Calculated properties

1. α-cristobalite SiO2(101) slab with single (Q3) silanols at a coverage of 4.9 nm⁻², O atom (in C9H23HfN2O; bonded to C and Hf; accepting an H bond from O) of the adsorbed product of the step O-Hf(NEtMe)3* + iPrOH → O-Hf(NEtMe)2(OiPr)* + HNEtMe (earlier: Hf(NEtMe)4 binds at O-H and loses NEtMe as HNEtMe), coverage 0.61 per nm²: PBEsol ΔSCF on r2SCAN+rVV10 geometries (remark: its lab check passed, but had no case like this; the product may have lower forms) O 1s binding energy (referenced to the vacuum level of the adsorbate-free surface, calibrated to one measured line) 536.62 eV, O 1s binding energy shift relative to the substrate peak -1.32 eV